compound  space group  functional  remark  total magnetic moment per atom [Bohr magnetons per atom]
Tb2RhAl3  P6_3/mmc  r²SCAN  4f moments left out  0.00
LiCu2SbS4  I-42m  HSE06  -  0.00
HoBr2F  Cmcm  r2SCAN+rVV10  4f moments left out  0.00
Rb2TeF7  C2/c  r²SCAN  -  0.00
Pd4Sn  I4/m  r²SCAN  -  0.00
Li2SiOS2  Cmc2_1  HSE06+D3  -  0.00
Rb2CdO2  Pbcn  r2SCAN+rVV10  -  0.00
Ta3Si2  P4/mbm  vdW-DF-cx  -  0.00
MgTi4N2  Cmcm  r²SCAN  the magnetic order is undecided  0.00
ordered GeTe0.5Se0.5  R-3m  r²SCAN  -  0.00
Ca2ZnAsN  P21/m  HSE06+D3  -  0.00
Ba2In2O5  Ima2  HSE06  -  0.00
HfSnO4  P2/c  HSE06+D3  -  0.00
InIr2O6  P2_1/m  r²SCAN  -  0.00
Ba2Fe2As4O11  I4/mcm  r2SCAN+U  -  0.00
Sc5SiSe4  I4/m  GGA-PBEsol  -  0.00
CrNbO4  C2/m  r2SCAN+U  -  0.00
Cu5Ge  R32  r²SCAN  -  0.00
V2MoRu  F-43m  r²SCAN  -  0.00
La2Bi2O7  Fd-3m  r²SCAN  the magnetic order is undecided  0.04
Bi2SnSe4  R-3m  rev-vdW-DF2  -  0.00
RuAsTe  P2_1/c  HSE06  -  0.00
Li5InS4  P2_1/m  r2SCAN+rVV10  -  0.00
Bi6CoO12  P-1  r²SCAN  -  0.00